PET-MAD-S 1.6 (machine-learned potential) gives tetragonal Lu3O4Br in P4/mmm an atomic volume of 16.1 Å³/atom.

GFN1-xTB (tight binding) predicts that rhombohedral Ga2Al2P3Sb in R3m (remark: without LO-TO splitting) has a highest-frequency Γ mode without LO–TO splitting of 454 cm-1.